triclinic CuNb2S5O (space group P1) / vdW-DF-cx+U (remark: doubtful: it includes the strain energy of another functional's geometry) / formation energy referenced to the P-1 phases of CuNb2O6 and CuNb2S6 48.28 meV per atom